Task: estimate the r2SCAN+rVV10 result for a (10-14)-oriented surface of Ge<sub>2</sub>SeS (R3m, rhombohedral).
Answer: surface energy σ 0.36 J m⁻²

Q: What does DFT-r2SCAN give for the (210) surface of Cr2Be3Si (P4332)?
A: The surface energy σ is 2.44 J m⁻².

Task: estimate the r2SCAN+rVV10 result for the (010) BaNiO2 surface (Cmcm) (non-spin-polarized).
Answer: surface energy σ 0.81 J m⁻²

Q: What does r2SCAN+rVV10 give for a (213)-oriented surface of lead(IV) sulfide (I4/mcm, tetragonal)?
A: The surface energy σ is 0.50 J m⁻².

Q: What does DFT-r2SCAN give for a (10-12)-oriented surface of Sr<sub>5</sub>V<sub>3</sub>O<sub>13</sub> (P-6, hexagonal) (remark: may be polar)?
A: The surface energy σ is 0.75 J m⁻².

Task: estimate the r2SCAN+rVV10 result for a (10-17)-oriented surface of CsTbS<sub>2</sub> (R-3m, rhombohedral).
Answer: surface energy σ 0.54 J m⁻²

Task: estimate the r2SCAN+rVV10 result for a (210)-oriented surface of CsCl-type MgRh.
Answer: surface energy σ 2.09 J m⁻²

Q: What does DFT-PBEsol give for a (001)-oriented surface of LaTi<sub>3</sub>TaN<sub>5</sub> (Pmmn, orthorhombic)?
A: The surface energy σ is 1.09 J m⁻².